## gallium(III) arsenide in F-43m, ordered alloy with Sc substituting for 1 of 8 Ga atoms, neutral Ga7ScAs8 cell of symmetry F-43m, in tension along [111], other stresses relaxed
DFT (r2SCAN) results
interatomic distance of the most elongated Ga-As neighbor pair at 0% strain in tension: 2.488 Å
interatomic distance of the most elongated Ga-As neighbor pair at 1% strain in tension: 2.505 Å
interatomic distance of the most elongated Ga-As neighbor pair at 2.5% strain in tension: 2.534 Å
interatomic distance of the most elongated Ga-As neighbor pair at 5% strain in tension: 2.587 Å
interatomic distance of the most elongated Ga-As neighbor pair at 7.5% strain in tension: 2.652 Å
interatomic distance of the most elongated Ga-As neighbor pair at 10% strain in tension: 2.729 Å